Simulation summary

gas-phase DEA reaction MoF₃Cl + e⁻ → MoF₃ + Cl⁻; ωB97M-V//ωB97X-D3(BJ) (remark: not checked against measurements); thermochemical threshold at 0 K -0.33 eV
reaction Ti(N(CH3)2)* + H* → Ti* + HN(CH3)2* on Al-terminated Al3Ti(110); rev-vdW-DF2 (remark: this method puts whole depositions too far uphill; the program warned about an electronic state); reaction energy with each species adsorbed separately 0.57 eV
α-Al2O3 in R-3c, C on Al's site next to interstitial O, charge +2, C1 symmetry; HSE06 at r2SCAN's lattice; average distance between the defect C atom and 3 neighboring O atoms 1.383 Å; d(O–O) at the defect 1.399 Å
GaP (gallium(III) phosphide), Ga vacancy, charge -1, spin 1, about C3v symmetry, nucleus: Ga with 4 P at 2.33 to 2.39 Å, 4.44 Å from the atom with the most spin, mean of 3 alike; r2SCAN on HSE06 geometries; local spin population from Voronoi analysis 0.005 electrons
amorphous InGaZnO₄ with a low mass density of 4.75 g cm⁻³, O atom (of a hydroxyl; neighbours In at 2.24 Å (which has 6 O), In at 2.25 Å (6 O), In at 2.25 Å (5 O); H at 0.977 Å; 0.98 Å from the defect) at interstitial H (charge +1; as a hydroxyl; nearest metals In at 2.8 Å, In at 2.8 Å, Ga at 2.8 Å, In at 2.9 Å and Ga at 2.9 Å); HSE06 ΔSCF on r2SCAN geometries (remark: a learned potential made the glass; without the cell's charged background, about 0.2 eV higher per unit of positive charge); XPS chemical shift ΔE_b of the O 1s level relative to its mean in the defect-free film 1.79 eV
CH₃CHCH₂* ⟶ CH₃CHCH* + H* at the Si-terminated (011) facet of PtSi (lattice constants b < a < c); rev-vdW-DF2; TS C···H distance (bond cleavage) 1.82 Å; modulus of the imaginary harmonic frequency of the transition structure on a rigid slab 622 cm-1; Q_ads^TS (Bader, net) -1.14 e; zero-point vibrational energy correction to the forward reaction barrier -0.15 eV
O interstitial in amorphous Ga₂O₃, peroxo species when q = 0, r(O–Ga) = 1.88, 2.08 Å and, for the partner atom, r(O′–Ga) = 1.88, 2.01 Å; HISS (remark: a learned potential made the glass; not checked against measurements, and a related check on crystals missed; a single hole may be bound too weakly; one site in one model; a lower form of another sort isn't counted); charge-state transition level (0/−) under the CBM 1.91 eV; charge-state transition level (−/2−) under the CBM 2.82 eV; charge-state transition level (0/−) referenced to the VBM 2.81 eV; charge-state transition level (−/2−) referenced to the VBM 1.89 eV
CaPt5 in P6/mmm, r2SCAN structure; DFT (PBEsol); ρλ along the a axis at constant λ 14.2 ×10⁻¹⁶ Ω m²; resistivity–mean free path product for transport along c, constant-λ approximation 8.54 ×10⁻¹⁶ Ω m²; resistivity × mean free path (constant MFP, based on direction-averaged conductivity) 11.6 ×10⁻¹⁶ Ω m²
clean Cu(111), tetraisopropoxohafnium adsorbed, supercell area of 1.48 nm²; r2SCAN+rVV10; μ_cell(after adsorption) − μ_cell(before adsorption), positive for the positive end outward 1.06 e Å; adsorption-induced change in work function, ΔW -1.30 eV; zero-point correction to the adsorption energy, ΔE_ZPE -0.04 eV; ΔS_ads^harm at 250 °C, 1 bar -228 J/(mol K)
amorphous In-Ga-Zn-O (In:Ga:Zn = 5:1:3), Zn atom (bonded to 4 O; 3.56 Å from the defect) at interstitial H (charge +1; as a hydroxyl; nearest metals Ga at 2.4 Å, Zn at 2.5 Å, Zn at 2.6 Å, Zn at 3.1 Å and Ga at 3.2 Å); HSE06 on r2SCAN geometries (remark: such values missed their lab check; a learned potential made the glass; includes a lasting rearrangement of the glass); nuclear quadrupole coupling constant C_Q of ⁶⁷Zn 42.9 MHz
SiH on Si-terminated tetragonal MoSi₂(112); RPBE//rev-vdW-DF2 (remark: the same calculation in rev-vdW-DF2 missed its lab check; the surface itself rearranges); formation energy ΔE_f with respect to gaseous SiH₄ and H₂ -0.02 eV
NbPtSi in #62, relaxed using the r2SCAN functional, b the shortest axis and c the longest; r2SCAN + SOC + Boltzmann transport with a constant mean free path (remark: the same calculation in r2SCAN missed its lab check); ordinary R_H at 295 K (H ∥ a, low-field limit, negative if electron-like) -2.32 ×10⁻¹⁰ m³/C; low-field ordinary Hall constant at 295 K for a field applied along the b direction (positive if hole-like) -8.37 ×10⁻¹⁰ m³/C; low-field ordinary Hall coefficient R_H at 295 K for B ∥ c 1.22 ×10⁻¹⁰ m³/C; ordinary R_H at 295 K (low-field limit, directional average, negative if electron-like) -3.16 ×10⁻¹⁰ m³/C
gas-phase DEA reaction RuClBr₃ + e⁻ → RuClBr₂ + Br⁻; ωB97M-V//ωB97X-D3(BJ) (remark: not checked against measurements); thermochemical threshold at 0 K -1.39 eV
the gas-phase dissociative ionization e⁻ + Fe(C6H6) → Fe⁺ + C6H6 + 2 e⁻; CCSD(T)//ωB97X-D3(BJ) (remark: not checked against measurements; a large triples correction; a ground state's spin is unsure); thermochemical threshold at 0 K 8.69 eV
TaN in P-6m2, WC-type structure, in biaxial tension in (10-10), equal strains in the plane, free along its normal; r2SCAN meta-GGA; interatomic distance of the most elongated Ta-N neighbor pair at 0% applied biaxial strain 2.226 Å; interatomic distance of the most elongated Ta-N neighbor pair at 0.8% applied biaxial strain 2.239 Å; interatomic distance of the most elongated Ta-N neighbor pair at 2% applied biaxial strain 2.260 Å; interatomic distance of the most elongated Ta-N neighbor pair at 4% applied biaxial strain 2.298 Å; interatomic distance of the most elongated Ta-N neighbor pair at 6% applied biaxial strain 2.337 Å; interatomic distance of the most elongated Ta-N neighbor pair at 8% applied biaxial strain 2.377 Å
aluminum replacing hafnium paired with a vacancy of oxygen at the 180-degree domain wall on (100) in polar orthorhombic (Pca21) Hf₀.₅Zr₀.₅O₂, with the tetragonal pattern reversed and the polar layers in register, cations ordered in planes that alternate along c, charge +1, defect at (0, 0, 0) and (-0.25, -0.25, 0.25) of the non-polar parent's cell, 3-fold O site, one defect per 51 Å² of wall, wall moving with oxygen crossing the cation plane; r2SCAN+rVV10 (remark: not checked against measurements; the wall slides freely from some places; a well on the path isn't counted; uncorrected for its images' field, which can attract the wall); largest overall uphill energy for the domain wall to get past the defect, easier of the two directions 0.969 eV; overall barrier to wall passage through the defect, higher-barrier direction 1.096 eV
the gas-phase oxidative addition Ir(MeCp) + NH3 → IrH(MeCp)(NH2); ωB97X-D3(BJ); Hirshfeld atomic charge q(Ir) in the product 0.10 e
Mo (molybdenum), substitutional Y dopant; RPBE (remark: the same calculation in PBEsol missed its lab check); elastic dipole P, with P_ij = P δ_ij (positive for expansion of the host) 12.7 eV
a-GaZnO (Ga:Zn = 1:5), Zn atom (neighbours O at 1.82, 1.89 and 1.89 Å; nearest metal Zn at 2.71 Å; 2.44 Å from the defect) at an O vacancy (charge +2; the missing O was bonded to 4 Zn; nearest metals Zn at 2.1 Å, Zn at 2.3 Å, Zn at 2.3 Å, Zn at 2.4 Å and Zn at 2.9 Å); HSE06 on r2SCAN geometries (remark: such values missed their lab check; a learned potential made the glass); nuclear quadrupole coupling constant C_Q of ⁶⁷Zn 58.4 MHz; quadrupolar asymmetry parameter η_Q 0.44
In4AsP3 in P-43m, interstitial Ta, an ordered alloy; DD-RSH-CAM (remark: a lower state may be missing; spin-orbit coupling matters here, and is left out; less sure for a partly filled d or f shell; this method missed its lab check); charge-state transition level (3+/2+) referenced to the VBM 0.67 eV; charge-state transition level (3+/2+) under the CBM 0.51 eV; charge-state transition level (2+/+) referenced to the VBM 1.05 eV; charge-state transition level (2+/+) under the CBM 0.12 eV
rutile phase of TiO₂, (101) film coherently strained to IrO₂, space group P21/c; G0W0@PBEsol on r2SCAN+rVV10 geometries (remark: not checked against measurements); calculated band gap E_g 3.54 eV
wurtzite AlN alloyed with Zn and Ta at 25% and 12.5% of the cation sites, respectively, σ = 0, single SQS configuration, Al₃₀Zn₁₂Ta₆N₄₈; HSE06 hybrid DFT (remark: the same calculation in r2SCAN+rVV10 missed its lab check); optical dielectric constant normal to the c-axis 4.91; ε∞ (E ∥ c) 5.22
the reaction AlH2(CH3)* → AlH(CH3)* + H* on Al-terminated RuAl(100); optB88-vdW//rev-vdW-DF2 (remark: the same calculation in rev-vdW-DF2 missed its lab check; the saddle has no imaginary mode on a rigid slab); intrinsic activation energy of the surface step, from the adsorbed reactant 1.11 eV; E_a,app (from the gas-phase reactant) -1.28 eV
Ag⁺ production in the gas phase through e⁻ + AgH → Ag⁺ + H + 2e⁻; CCSD(T)//ωB97X-D3(BJ) (remark: not checked against measurements); thermochemical threshold at 0 K 9.85 eV